Simulation summary

[vdW-DF3-opt2] Nb2 O3 (space group R-3), (0001) surface, 9.6-Å-thick slab: E_vac − E_VBM = 5.10 eV
[r2SCAN+D4] Li1 O2 Rb1 Zn1 (space group C2/m), (110) surface, 12.7-Å-thick slab: E_vac − E_VBM = 3.47 eV
[hybrid DFT (HSE06)] Ca1 O6 Sr1 Ti2 (space group I-42m), (100) surface, 8.1-Å-thick slab: E_vac − E_VBM = 7.12 eV
[DFT (LDA)] Br1 Cl1 Zr1 (space group R3m), two-dimensional (2D) nanosheet, 1 monolayer (remark: doubtful): E_vac − E_VBM = 4.26 eV
[TASK] Br1 H1 K2 O1 (space group P2₁/m), (010) surface, 8.4-Å-thick slab: E_vac − E_VBM = 5.05 eV
[hybrid DFT (HSE06)] hexagonal CrSi₂, (0001) surface, 10.5-Å-thick slab: E_vac − E_VBM = 4.20 eV
[DFT (r2SCAN)] Sn1 Te1 (space group Pnma), two-dimensional (2D) nanosheet, 3-layer: E_vac − E_VBM = 4.27 eV
[DFT (LDA)] Ga1 In1 Se3 (space group P2₁/m), two-dimensional (2D) nanosheet, 3-layer (remark: doubtful): E_vac − E_VBM = 5.74 eV
[LDA+SOC] B1 Se1 (space group P-3m1), two-dimensional (2D) nanosheet, 3-layer: E_vac − E_VBM = 5.35 eV
[DFT (r2SCAN)] F2 O6 P2 Sn1 (space group P-3), two-dimensional (2D) nanosheet, 2-layer: E_vac − E_VBM = 8.99 eV
[HSE03] Au1 Ba2 P1 (space group Fm-3m), (110) surface, 13.8-Å-thick slab: E_vac − E_VBM = 3.08 eV
[PBEsol+D3(BJ)] Ba1 Ge1 Zn1 (space group P6₃/mmc), (11-20) surface, 8.8-Å-thick slab: E_vac − E_VBM = 3.00 eV
[r2SCAN+rVV10] Cu1 La1 O3 (space group Ama2), (010) surface, 6.3-Å-thick slab: E_vac − E_VBM = 4.89 eV
[DFT (LDA)] Be2 Ge1 P4 Sn1 (space group I-4), (100) surface, 5.3-Å-thick slab (remark: doubtful: the cells may differ in a second way, such as a distortion that only some of them made, so their differences needn't come from the stated change): E_vac − E_VBM = 4.83 eV
[DFT (r2SCAN)] S2 Se2 Ti1 Zr1, two-dimensional (2D) nanosheet (remark: doubtful): E_vac − E_VBM = 5.58 eV
[HSEsol] Hf2 Se6 Sn1, neutral Se monovacancy in a sheet, 36-site supercell: E_vac − E_VBM = 6.31 eV
[hybrid DFT (HSE06)] Ba1 O3 Pd1 (space group C2/m), (100) surface, 4.9-Å-thick slab: E_vac − E_VBM = 4.55 eV
[DFT (r2SCAN)] Ga1 O4 Ta1 (space group Pbcn), (010) surface, 11.6-Å-thick slab: E_vac − E_VBM = 7.33 eV
[DFT-PBEsol] Cd1 Ge1 K2 Se4, (100)-oriented slab, film thickness ~8 Å, plane indexed on the ordered lattice: E_vac − E_VBM = 5.45 eV
[DFT-PBEsol] HfSn4S9Se, neutral S vacancy (site 2 of 9) in a sheet, 30-atom cell: E_vac − E_VBM = 5.48 eV
[DFT (LDA)] WMoS3Se (space group Cm), sheet, 1 layer (remark: doubtful): E_vac − E_VBM = 6.11 eV
[HLE17] CdTe (space group Pbca), (010) surface, 9.2 Å film: E_vac − E_VBM = 6.74 eV [measured: CdTe (F-43m): ionisation energy = 5.9 eV (photoemission threshold)]
[SCAN] Cl4 Mg1 Tl2 (space group C2/m), (110) surface, 10.8-Å-thick slab: E_vac − E_VBM = 6.48 eV
[DFT (r2SCAN)] Br2 O2 Pb4 S1 (space group C2/m), two-dimensional (2D) nanosheet, 1 monolayer: E_vac − E_VBM = 5.64 eV
[DFT (r2SCAN)] Cd1 Mg2 Se4 Zn1 (space group Cm), (010) surface, 4.2-Å-thick slab: E_vac − E_VBM = 6.42 eV
[hybrid DFT (HSE06)] S2 Se1 Zn3 (space group P31m), (10-10) surface, 5.8-Å-thick slab: E_vac − E_VBM = 6.81 eV
[DFT-PBEsol] Sc2 Te3 (space group R-3), (11-20) surface, 7.0-Å-thick slab: E_vac − E_VBM = 5.48 eV
[DFT (LDA)] Bi2 S1 Sb2 Te5 (space group P2/m), two-dimensional (2D) nanosheet, 2-layer: E_vac − E_VBM = 5.06 eV
[hybrid DFT (HSE06)] KAsF6 (space group C2/m), (001) surface, 12.6 Å film: E_vac − E_VBM = 11.31 eV
[hybrid DFT (HSE06)] CsAgCdTe2 (space group I-4m2), (100) surface, 6.8 Å film: E_vac − E_VBM = 4.08 eV
[hybrid DFT (HSE06)] ordered TlCl₀.₆Br₀.₄ (space group C2/m), (010) surface, 6.6-Å-thick slab: E_vac − E_VBM = 6.08 eV
[hybrid DFT (HSE06)] Ag1 B1 O2 (space group C2/c), (001) surface, 3.8-Å-thick slab: E_vac − E_VBM = 7.27 eV